Simulation summary

Cs4Sn3PbI12 (I4/m)
functional: AM05
remark: doubtful: it includes the strain energy of another functional's geometry
energy of mixing from CsSnI3 and CsPbI3 in the P4/mbm structure: 0.626 meV/atom

W3S4Se2 (Cm, #8)
functional: PBE+D3(BJ)
lattice constant a: 12.45 Å
lattice constant b: 3.199 Å
lattice constant c: 9.625 Å
density: 8.503 g/cm³
mean distance to the nearest neighbour: 2.433 Å
β of the conventional cell: 121.4 °

La2Sb (I4/mmm, #139), Ge(Sb), 10% Ge doping, +1.6% biaxial strain in the (001) plane
functional: DFT (PBEsol)
density of states within about 0.4 eV of the Fermi level: 1.192 states/eV per atom

CO2 (P3_221, #154), (0001) face, 6.1 Å thin film
functional: HSE06@PBE
calculated band gap: 7.3 eV

Ru2Si (Pnma, #62), (001) face, 14.8 Å thin film
functional: DFT (PBEsol)
mean distance to the nearest neighbour: 2.422 Å
distance between the film's outermost nuclei: 13.28 Å
shortest distance between two atoms: 2.330 Å

ScAlN2 (P3m1, #156), (11-20) face, 10.0 Å thin film
functional: TPSS
calculated smallest direct gap: 2.326 eV

CoB (Pnma, #62), (010) face, 9.1 Å thin film
functional: DFT (PBEsol)
surface energy: 3.5 J/m2

B2 NiMn, (110) face, 12.2 Å thin film
functional: DFT (PBEsol)
mean distance to the nearest neighbour: 2.445 Å
distance between the film's outermost nuclei: 10.27 Å
shortest distance between two atoms: 2.369 Å